Formula & Symmetry & System & Method & Result \\
\hline
Ca(HF2)2 & Fddd & - & r2SCAN & root mean square displacement (RMSD) of F along the crystallographic a axis at 298 K 0.110 Å; square root of the b-axis mean-square displacement of F at 298 K 0.129 Å; √⟨u_c²⟩ of F at 298 K 0.150 Å \\
SnSe2 & I-42d & - & r²SCAN+rVV10 & average on-site IFC (Sn) 196 N/m; average on-site IFC (Se) 110 N/m \\
TiGe2O6 & C2/c, #15 & T = 300 K & r2SCAN & κ_L along a in a single 100 nm grain 2.3 W/(m·K); intragrain lattice thermal conductivity along b for a grain size of 100 nm 2.2 W/(m·K); c-axis κ_ph within one 100 nm crystallite 4.3 W/(m·K) \\
MgGe2O5 & P-1, #2 & conduction-band electrons & HSE06+SOC & Seebeck coefficient α for a doping density of 1e+18/cm³ at 900 K -498 uV/K; Seebeck coefficient α for a doping density of 1e+19/cm³ at 900 K -302 uV/K; Seebeck coefficient α for a doping density of 1e+20/cm³ at 900 K -128 uV/K \\